Simulation summary

crystal & case & method & remark & isotropic ¹¹⁵In hyperfine coupling [MHz] & principal ¹¹⁵In hyperfine value (smallest in size) [MHz] & principal ¹¹⁵In hyperfine value (middle in size) [MHz] & principal ¹¹⁵In hyperfine value (largest in size) [MHz] \\
\hline
low-density amorphous InGaZnO4 (5.24 g/cm³) & In atom (neighbours O at 2.06, 2.08, 2.09, 2.17 and 2.28 Å; nearest metal Zn at 3.12 Å; 6.07 Å from the defect) at an O vacancy holding one H (charge 0; as H on metal; the missing O was bonded to 2 In and 1 Ga; nearest metals Ga at 1.9 Å, In at 2.3 Å, In at 2.4 Å, In at 2.9 Å and Ga at 3.2 Å) & DFT (r2SCAN) & not checked against measurements; a learned potential made the glass; this method's Ga and In couplings were 30 to 70% too small in two measured radicals; the isotropic part lacks core polarization; this form is never the stable one in HSE06 & 136 & 134 & 135 & 140 \\
a-In–Ga–Zn–O with cation ratio In:Ga:Zn = 2:3:1 & In atom (neighbours O at 2.08, 2.17, 2.19, 2.27 and 2.47 Å; nearest metal Ga at 2.97 Å; 1.94 Å from the defect) at an O vacancy with one H 2.3 Å away (charge 0; as H on metal; the missing O was bonded to 2 In and 1 Ga; the metals nearest to the vacant site are Ga at 1.6 Å, In at 1.9 Å, In at 3.3 Å, In at 3.4 Å and Ga at 3.6 Å) & HSE06 on r2SCAN geometries & not checked against measurements; a learned potential made the glass; this method's Ga and In couplings were 30 to 70% too small in two measured radicals; the isotropic part lacks core polarization; this form is never the stable one in HSE06 & 2050 & 1972 & 1975 & 2204 \\
amorphous ternary oxide containing indium and zinc in a mole ratio of 2 to 1 & In atom (neighbours O at 1.99, 2.07 and 2.10 Å; nearest metal In at 2.99 Å; 2.8 Å from the defect) at an O vacancy holding one H (charge 0; as H on metal; the missing O was bonded to 3 In; nearest metals In at 2.1 Å, In at 2.2 Å, In at 2.8 Å, In at 2.9 Å and In at 3.5 Å) & HSE06 on r2SCAN geometries & not checked against measurements; a learned potential made the glass; the structure isn't a minimum in HSE06; this method's Ga and In couplings were 30 to 70% too small in two measured radicals; the isotropic part lacks core polarization; this form is never the stable one in HSE06 & 1741 & 1667 & 1673 & 1884 \\
a-In–Ga–Zn–O with cation ratio In:Ga:Zn = 3:1:1 & In atom (neighbours O at 2.09, 2.09, 2.10, 2.16 and 2.21 Å; nearest metal Zn at 3.09 Å; 4.26 Å from the defect) at an O vacancy with one H 3.0 Å away (charge 0; as H on metal; the missing O was bonded to 2 In, 1 Ga and 1 Zn; the metals nearest to the vacant site are In at 2.0 Å, In at 2.1 Å, In at 2.5 Å, Zn at 2.6 Å and Ga at 3.2 Å) & DFT (r2SCAN) & not checked against measurements; a learned potential made the glass; this method's Ga and In couplings were 30 to 70% too small in two measured radicals; the isotropic part lacks core polarization; this form is never the stable one in HSE06 & 42.5 & 40.9 & 41.2 & 45.4 \\